KHf<sub>2</sub>SbO<sub>6</sub> [R3m] was studied in r²SCAN, where its ΔH<sub>f</sub> equals -2.88 eV per atom.